Crystal & Symmetry & System & Theory & Remark & Result \\
\hline
CdSe & P63mc & wurtzite structure, in shear on (10-10) along [-12-10], other stresses relaxed & RPBE & not checked against measurements & engineering shear strain at peak shear stress 31.5 % \\
reaction Ni(dmap)2* → Ni(CH3N(CH3)CHCH(CH3)O)(dmap)* + H* on Ni/Si-terminated NiSi(111) precovered with 1.3 dmap per nm² & - & 1.54 nm² cell, dmap: 1-dimethylamino-2-propoxide & harmonic transition-state theory on r²SCAN+rVV10//rev-vdW-DF2 & the same calculation in rev-vdW-DF2 missed its lab check on clean surfaces' barriers; may be too fast, as any rise to the separated fragments isn't counted; further bonds break past the saddle & lg(k_fwd/s⁻¹) at 200 °C -4.0; lg(k_fwd/s⁻¹) at 300 °C -0.9; lg(k_fwd/s⁻¹) at 400 °C 1.3; log10 of the unblocked reaction probability per gas-surface encounter at 300 °C (no blocking by the layer) 0.0 \\
amorphous SiO2 with one OH group to six Si (modelled as Si36O75H6) & - & reaction Si-O + HBr → Si-Br + H-O of one molecule with one Si-O bond, at one 1.61 Å bond picked as typical, with the attacked Si bonded to 4 O, and the leaving O to 2 Si at an angle of 170° to the bond & r²SCAN+rVV10 & the glass is a bond-switching model & zero-point energy correction to the pre-reaction complex energy (relative to the free gas and the empty glass) 0.05 eV \\
chlorinated α-Al2O3(0001), with 5.1 terminal Cl and 5.1 bridging OH per nm² & - & reaction O-H* + SiCl4 → O-SiCl3* + HCl (first ligand exchange), 1.37 nm² cell & r²SCAN+rVV10 & this method missed its lab check on barriers & forward barrier from the adsorbed state 3.09 eV; E(TS) − E(separated reactants) 2.84 eV; reverse barrier height measured from the adsorbed product state 1.10 eV; effective barrier with desorption included (largest climb from any state to a later one along the reaction path) 3.09 eV \\
rearranged m-ZrO2(001) slab with HCl adsorbed on the bare surface at an areal density of 0.9 nm⁻² & - & 1.07 nm² supercell & r²SCAN+rVV10 & - & q_O from Bader analysis before modification, averaged over surface O that will bond to 1 added H -1.27 e; final-state mean Bader charge of surface oxygen bonded to 1 added H -1.29 e; ⟨d(O–Zr)⟩ of the intact back bonds before modification for surface O bonded to 1 of the added H atoms 1.993 Å; mean d(O–Zr) of intact back bonds, post-modification, surface O with 1 added H 2.191 Å \\
amorphous In2O3 & - & H atom (of a hydroxyl; nearest O at 0.985 and 1.78 Å; its O has In at 2.22 Å (which has 6 O), In at 2.25 Å (6 O), In at 2.27 Å (6 O)) at interstitial H (charge +1; as a hydroxyl; nearest metals In at 2.4 Å, In at 2.7 Å, In at 2.8 Å, In at 2.9 Å and In at 3.7 Å) & LAK on r²SCAN geometries & such values missed their lab check, which had only other elements; a learned potential made the glass & C_Q (e²qQ/h) of ²H 0.235 MHz; η_Q 0.01 \\
N on O's site near the interface of amorphous SiO2 on amorphous InGaZnO4 & - & 2.5 Å into the amorphous InGaZnO4 from interface 1, at a site bonded to 1 Ga + 1 In + 1 Zn & HSE06 & one site in one model; includes a wider rearrangement of the stack; not converged with the cell's size; this method missed its lab check & spacing of the (q/q−1) and (q+1/q) charge transition levels, U_eff = ε(q/q−1) − ε(q+1/q), at q = +1 -0.95 eV; spacing of the (q/q−1) and (q+1/q) charge transition levels, U_eff = ε(q/q−1) − ε(q+1/q), at q = 0 0.20 eV \\
NH2/NH-terminated β-Si3N4(0001) (6.0 NH2/nm², 6.0 NH/nm²) & - & etch step (*N)2(*NH)SiCl + HF(g) → (*N)2SiClF···*NH2 (HF adding across the Si-N back bond (to *NH)), cell area 1.50 nm² & HSE06-D3(BJ)//r²SCAN+rVV10 with a ωB97M-V cluster correction & not checked against measurements & E_ads of the reactant (negative if bound) -0.77 eV \\
MoBr adsorbed on Mo(110) precovered with 6.2 Br per nm² & - & 1.12 nm² cell & rev-vdW-DF2 & an adsorbed state may be short-lived & minimum Mo-Mo bond length between adsorbate and surface 2.45 Å; d_Mo–Br of the adsorbed species 2.47 Å \\
free-standing (110) film of 10 cation layers cut from zinc blende (F-43m) GaN & - & 4.5 × 4.5 × 4.5 Å cell setting, 2×2 lateral supercell, uptake of 3 HF per 57 Å² of each surface & PBEsol on r²SCAN+rVV10 geometries & not checked against measurements; sensitive to the arrangement of H & abs. face-to-face vacuum-level offset 0.01 eV \\
germanium & - & pair made of Bi on a lattice site and S on a lattice site, at the measured lattice, charge 0, spin 1/2, about Cs symmetry, nucleus: Ge with 4 Ge at 2.45 Å, 6.15 Å from the atom with the most spin, mean of 2 alike & HSE06 & this charge is never the stable one; sensitive to the k-mesh; the isotropic part lacks core polarization & isotropic hyperfine coupling A_iso of the ⁷³Ge nucleus -15.6 MHz; ⁷³Ge axial hyperfine parameter b (defined by A∥ = a + 2b) -1.24 MHz \\
α-cristobalite SiO2(101) surface with 4.9 single silanol groups per nm² & - & band of the bend of OH bonded to Si (mixed with the Si-O stretch of OH bonded to Si; motion of the slab's own bonds; 4 modes per cell) at the reacting site before the step O-H* + RuCpEt(CO)2 → O-Ru(C5H5)(CO)2* + C2H6, 1.6 nm² surface cell & r²SCAN+rVV10 & such values missed their lab check in r2SCAN+rVV10 & harmonic freq. (intensity-weighted avg.) 984 cm⁻¹ \\
a-InGaZnO (In:Ga:Zn = 10:1:1) & - & In atom (bonded to 6 O; 3.68 Å from the defect) at interstitial H (charge -1; as H on metal; nearest metals In at 1.7 Å, In at 2.0 Å, In at 3.1 Å, In at 3.5 Å and Ga at 3.7 Å) & LAK on r²SCAN geometries & such values missed their lab check, which had only other elements; a learned potential made the glass; usually not the lowest form at this charge & ¹¹⁵In quadrupole coupling C_Q (eQV_zz/h) 174 MHz \\
amorphous gallium-zinc oxide (2:1 Ga:Zn) & - & O atom (neighbours Ga at 1.85 Å (which has 4 O), Ga at 1.92 Å (4 O), Zn at 1.95 Å (3 O); 1.98 Å from the defect) at an O vacancy (charge +2; the missing O was bonded to 2 Ga and 1 Zn; nearest metals Ga at 2.3 Å, Zn at 2.3 Å, Ga at 2.4 Å, Ga at 3.1 Å and Ga at 3.4 Å) & r²SCAN & such values missed their lab check; a learned potential made the glass & ¹⁷O quadrupolar coupling constant C_Q 5.50 MHz; η_Q 0.50 \\
tetragonal germanium dioxide & - & Mo replacing Ge, spin magnetic moments of 2 and 3 μB in charge states 0 and -1, respectively & r²SCAN & one charge would lose its carrier to a band; such barriers missed their lab check, and real ones can be far lower & electron capture barrier E_b (classical, CCD, initial charge state q = 0) 0.49 eV; classical h⁺ capture barrier (CCD curve crossing, q_initial = -1) 1.46 eV \\
clean (110) facet of RuO2 & - & ordered monolayer of the sulfonic acid C4H10O3S (R-SO3H → RSO3* + H*, R = butyl, H* on a surface anion), molecular coverage 5.1 nm⁻², 2 per periodic cell & rev-vdW-DF2 & not checked against measurements; r2SCAN+rVV10's magnetism here may be an artefact; not every molecule is bonded to the surface; without spin, though the layer may be magnetic & monolayer formation energy per molecule from the uncoated substrate and the vapor (negative values favorable) -2.11 eV; SAM formation energy per area vs the unfunctionalized surface and gas-phase precursor (favorable when negative) -10.8 eV/nm² \\
atomic H on the Ru(10-11) surface & - & the most weakly bound atom of an adsorbed layer of 10.6 H atoms/nm² (7 per cell), with the others left on the surface, most stable site & rev-vdW-DF2 & - & ν_min(H) (lowest of 3 modes, fixed host) 651 cm⁻¹; middle of three vibrational eigenfrequencies with only the H atom free to move 782 cm⁻¹; H vibrational frequency (highest of three modes, frozen lattice) 1185 cm⁻¹ \\
Si-Si oxidation in SiH2(SiH3)-SiH3 (Si cluster model) by aqueous H2O2 + NH3 & - & microsolvated with 3 more H2O, 1 mol/L etchant, pre-formed etchant complex, alternative route, oxidation in several steps & PBE0-D3(BJ)/SMD//B3LYP-D4 & this method missed its lab check; rough, as a constrained structure stands in for a saddle & overall free-energy barrier ΔG‡ (25 °C, largest climb from the reactants or any earlier minimum) 79.9 kJ mol⁻¹ \\
a-InGaZnO (In:Ga:Zn = 1:2:1) & - & Ga atom (bonded to 4 O; 3.43 Å from the defect) at an O vacancy with one H 3.3 Å away (charge -1; as H on metal; the missing O was bonded to 2 Ga and 1 Zn; the metals nearest to the vacant site are In at 1.5 Å, Ga at 1.8 Å, Zn at 2.1 Å, In at 3.2 Å and Ga at 3.3 Å) & HSE06 on r²SCAN geometries & such values missed their lab check; a learned potential made the glass; metals trap two of the electrons, and in HSE06 such forms are almost never as stable as charge +1 & ⁷¹Ga quadrupolar coupling constant C_Q -20.5 MHz \\
a free-standing (001) film of 6 cation layers cut from monoclinic (P21/c) ZrO2 & - & 2×1 cell, bare, doped with 1 Sr for Zr and 1 O vacancy per 54 Å² cell, dopants in the second cation layer & LDA on r²SCAN+rVV10 geometries & not checked against measurements & dopant solution energy (rocksalt SrO consumed, monoclinic ZrO2 formed) 0.305 eV per Sr; vacuum-level offset of the doped film minus that of the undoped film (dopant-side face relative to the opposite face) -0.95 eV \\
HfSiO4 & I41/amd & F on O's site next to a vacancy of Hf, charge 0, spin 1/2, about C1 symmetry, nucleus: O with 1 Si at 1.61 Å and 2 Hf at 2.13 to 2.27 Å, 2.73 Å from the atom with the most spin & HSE06 & this charge is never the stable one & isotropic part of the ¹⁷O hyperfine tensor -1.65 MHz; ¹⁷O dipolar hyperfine coupling T (A∥ = a_iso + 2T) -4.66 MHz; Voronoi atomic spin population ρ 0.023 electrons; p-orbital spin population in the atom's PAW sphere 0.022 electrons \\
gaseous HfBr3 & - & name: hafnium tribromide & binary-encounter-Bethe (BEB) theory on G0W0 levels//ωB97X-D3(BJ) & not checked against measurements & Maxwellian electron-impact ionization rate coefficient at T_e = 2 eV 7e-16 m³/s; Maxwellian electron-impact ionization rate coefficient at T_e = 3 eV 5.2e-15 m³/s; Maxwellian electron-impact ionization rate coefficient at T_e = 5 eV 3.1e-14 m³/s; Maxwellian electron-impact ionization rate coefficient at T_e = 10 eV 1.4e-13 m³/s \\
gaseous AlH & - & name: aluminium monohydride & binary-encounter-Bethe (BEB) theory on G0W0 levels//ωB97X-D3(BJ) & not checked against measurements & Maxwellian electron-impact ionization rate coefficient at T_e = 2 eV 6.6e-16 m³/s; Maxwellian electron-impact ionization rate coefficient at T_e = 3 eV 3.5e-15 m³/s; Maxwellian electron-impact ionization rate coefficient at T_e = 5 eV 1.5e-14 m³/s; Maxwellian electron-impact ionization rate coefficient at T_e = 10 eV 5.4e-14 m³/s \\
unsaturated As bond with As, Ga and In back-bonds, one each, near the interface of Al2O3 on As-terminated In0.5Ga0.5As(001) & - & 1.3 Å into the In0.5Ga0.5As from interface 1, the upper As-terminated (001) face of In0.5Ga0.5As against Al2O3, total charge -1, reaction: As-H → bare As + H in a nearby bond & HSE06 & one path at one site in one model; the bonds that change differ from those named; an end point may not be fully relaxed; may include a change elsewhere in the stack; the path dips below its end; not checked against measurements & energy of the final state relative to the neutral passivated site alone and an electron at the conduction edge of In0.5Ga0.5As 0.80 eV \\
cleavage of the Si–N bond of the silicon nitride cluster model Si(NH2)2(OH)-NHSiH3 by H3PO4 in aqueous solution & - & extra explicit waters: 2, etchant: 1 M, mechanism: associative & ωB97M-V/C-PCM//B3LYP-D4 & this method missed its lab check; probably overstates the barrier, as another protonated group would leave first; another path, with a much lower barrier, may be taken instead; ωB97M-V's Si-N barriers are far below those from measured etch rates & overall free-energy barrier ΔG‡ (25 °C, largest climb from the reactants or any earlier minimum) 40.0 kJ mol⁻¹; log10 of the per-bond transition state theory rate in s⁻¹ at 25 °C in 1 M etchant 5.8 \\
Cl_O in amorphous Ga-Zn oxide (Ga:Zn = 5:1) & - & O site originally coordinated by three Ga atoms at 1.84, 1.92 and 1.96 Å & DD-PBE0 & a learned potential made the glass; not checked against measurements; one site in one model & Fermi level, counted upwards from the conduction band minimum, at which the ion takes two electrons and parts into a neutral O vacancy and a distant ion (charge +1) -0.37 eV \\
aqueous conversion of [Ba(C6H5O2)(H2O)8]⁺ (capped square antiprismatic, singlet, ligand bound by 1 phenolic O, protonated at phenolic O) to [Ba(C6H5O2)(H2O)7]⁺ (dodecahedral, singlet, ligand bound by 1 phenolic O, protonated at phenolic O) & - & balanced by liquid water; ligand, in any protonation state: catecholate & PBE0-D3(BJ)/SMD//B3LYP-D4 with no outer waters & not checked against measurements & standard Gibbs energy change at 25 °C -11.5 kJ mol⁻¹ \\
clean Rh(111) & - & C atom (in C4H9S; bonded to 2 H and 2 C; one of 2 alike) of reacted BuSH (split into C4H9S (on Rh) and H (on Rh)), adsorbed at a surface density of 1.01 × 10¹⁴ per cm² & PBEsol ΔSCF on r²SCAN+rVV10 geometries & not checked against measurements; other products may be lower & core-level C 1s binding-energy shift (relative to C bonded to 2 H and 2 C in gaseous BuSH, the lower in binding energy of 2 such, after adding the adsorbate-free surface's work function) -1.11 eV \\
Si2N2O & Cmc21 & cleavage on the (010) plane, sinoite structure, axes c < b < a, cut between atomic planes 1.37 Å apart, with N outermost on both sides & HSE06 on r²SCAN geometries & not checked against measurements & Griffith work of fracture after relaxation in a 1×1 in-plane cell (both fracture surfaces together) 4.48 J m⁻² \\
reaction CN* → C* + N* on Ru/Si-terminated CsCl-type RuSi(110) precovered with 14.4 Si per nm² & - & supercell area of 0.97 nm² & optB88-vdW//rev-vdW-DF2 & not checked against measurements; the surface itself rearranges; an adsorbed state may be short-lived & reaction energy with each species adsorbed separately -1.58 eV \\
SiH4* → SiH3* + H* on Si-terminated Mo3Si(110) with 17.7 Si/nm² preadsorbed & - & supercell area of 1.35 nm² & optB88-vdW//rev-vdW-DF2 & not checked against measurements; the surface itself rearranges; the layer rearranges into a lower form than its reference; the search may have missed a lower arrangement of the layer & reaction energy with each species adsorbed separately -0.53 eV \\
transition state of the gas-phase reaction HfCp2Cl2 + Si(NH2)4 → Hf(NH2)Cp2Cl + SiCl(NH2)3 & - & singlet path; second reactant: a molecular model of an amino group; surface modeled: silicon nitride & ωB97X-D3(BJ) & - & r_Si–Cl (forming bond) 2.12 Å; Mayer bond order between the bond-forming Si and Cl atoms 0.92 \\